We ran r²SCAN+rVV10 on a Janus monolayer of NbOFCl (NbOI$_2$-type) with F facing up and Cl facing down (uniform polarization reversal at fixed lattice, s is the path length over all atoms) (remark: not checked against measurements) and found that its polar displacement of the metal atoms along the metal–oxygen chains at path length s = 0.05 Å is 0.08 Å, its polar displacement of the metal atoms along the metal–oxygen chains at path length s = 0.11 Å is 0.04 Å, its polar displacement of the metal atoms along the metal–oxygen chains at path length s = 0.15 Å is 0.02 Å, its polar displacement of the metal atoms along the metal–oxygen chains at path length s = 0.18 Å is 0.01 Å and its polar displacement of the metal atoms along the metal–oxygen chains at path length s = 0.21 Å is 0.00 Å.